Simulation summary

DFT (r2SCAN) predicts that LiLaAlSbO₆ (space group P312) has an electronic dielectric permittivity εel (r2SCAN meta-GGA) of 3.67.

DFT (r2SCAN) predicts that C₂H₂B₃N₃ (space group R3m) has an electronic dielectric permittivity εel (r2SCAN meta-GGA) of 3.71.

DFT (r2SCAN) gives BaTiO(BO₃)F (space group P6₃) an electronic dielectric permittivity εel (r2SCAN meta-GGA) of 3.39.

DFT (r2SCAN) predicts that Cs₂HgSnTe₄ (space group C2/c) has an electronic dielectric permittivity εel (r2SCAN meta-GGA) of 6.25.

DFT (r2SCAN) predicts that skutterudite Sn₃Ir₂S₃ (space group R3̄) has an electronic dielectric permittivity εel (r2SCAN meta-GGA) of 12.83.

DFT (r2SCAN) gives Lu₂IBr₅ (space group Fdd2) an electronic dielectric permittivity εel (r2SCAN meta-GGA) of 3.32.

DFT (r2SCAN) predicts that ZnAlIrO₄ (space group Imma) has an electronic dielectric permittivity εel (r2SCAN meta-GGA) of 4.58.

DFT (r2SCAN) predicts that Ga₄Te₃Se₃ (space group P1) has an electronic dielectric permittivity εel (r2SCAN meta-GGA) of 8.21.

DFT (r2SCAN) gives Na3Li3As2 (space group Cmce) an electronic dielectric permittivity εel (r2SCAN meta-GGA) of 6.51.

DFT (r2SCAN) predicts that Zr₃SnO₈ (space group I4̄2m) has an electronic dielectric permittivity εel (r2SCAN meta-GGA) of 4.94.

DFT (r2SCAN) predicts that ScBO₃ (space group Cmcm) has an electronic dielectric permittivity εel (r2SCAN meta-GGA) of 3.55.

DFT (r2SCAN) predicts that KTlSe (space group P3m1) has an electronic dielectric permittivity εel (r2SCAN meta-GGA) of 5.61.